formula  symmetry  case  functional  remark  ionization potential [eV]  observed
(100)-oriented orthorhombic HgSe₄TeZn₄ surface  Imm2  6.3-Å-thick slab  GGA-PBE  -  5.4  -
rhombohedral BiSSbTe₂  R3m  ultrathin sheet, 2-layer stack  r2SCAN+rVV10  doubtful  5.1  -
hydrophilite (calcium chloride)  -  (010) facet, 16.2-Å-thick slab  GGA-PBE  -  7.9  -
boron nitride  -  ultrathin sheet  HSE  -  6.5  -
table salt  -  (110) thin film, ~8 Å thick, outermost Na replaced by Ag  HSE06@PBE  -  7.8  -
SnPtS2Se2  Pm  sheet, 2 layers  rev-vdW-DF2  doubtful  5.3  -
wurtzite GaSb  P63mc  (11-20) surface, 8.6 Å film  DFT-LDA  -  5.0  GaSb (F-43m): ionisation energy = 4.76 eV
(101̄0)-oriented trigonal GaN₃Sc₂ surface  P3̄m1  10.8-Å-thick slab  GGA-PBEsol  -  4.4  -
silicon nitride  -  (0001) thin film, ~7 Å thick, outermost N replaced by As  GGA-PBE  -  5.3  -
(112̄0)-oriented rhombohedral Al₂PSb surface  R3m  12.4-Å-thick slab  GGA-PBE  -  4.9  -
(112̄0)-oriented rhombohedral AsGaInSb surface  R3m  6.5-Å-thick slab  GGA-PBE  -  4.6  -
monoclinic AlGa₂Li₃S₆  C2  ultrathin sheet, 2-layer stack  HSE06@PBE  -  7.5  -
InN  F-43m  (110) surface, 5.3 Å film  revPBE+D3(BJ)  -  5.0  -
Ge₄H  -  ultrathin sheet  rSCAN  -  4.6  -
MgO  Fm-3m  (110) surface, 15.0 Å film  GGA-PBEsol  -  4.7  MgO (Fm-3m): ionisation energy = 9.1 eV (UPS)
(101̄0)-oriented hexagonal AlInO₃ surface  P6₃/mmc  11.3-Å-thick slab  GGA-PBEsol  -  5.6  -